Computed values

| formula | space group | system | method | calculated band gap [eV] | experimental value |
|---|---|---|---|---|---|
| AlTaO4 | C2/m | (100) surface, 11.6 Å film | HSE06@PBE | 5.9 | - |
| CdInGaS4 | Ama2 | - | PBE0 | 3.0 | CdInGaS4 (phase not stated): band gap = 2.58 eV (single crystal, 20 K, indirect, optical absorption edge) |
| Li3Cd | Fm-3m | (110) surface, 13.9 Å film | DFT-PBEsol | 0.0 | - |
| PdCoFe2 (110) surface | No. 123 | t_film = 5.7 Å | DFT-PBEsol | 0.0 | - |
| Ta2O5 | No. 65 | - | HSE06@PBE | 4.0 | Ta2O5 (phase not stated): band gap = 4.0 eV |
| AlTi | - | (110) thin film, film thickness ~8 Å, {100}-oriented with respect to the parent cubic axes | DFT-PBEsol | 0.0 | - |
| Ti2NBr | No. 187 | - | RPBE | 0.0 | - |
| rutile (TiO2) | - | (001) slab, t_film = 7.4 Å | HSEsol | 3.0 | bulk TiO2 (rutile, P42/mnm): band gap = 3.0 eV |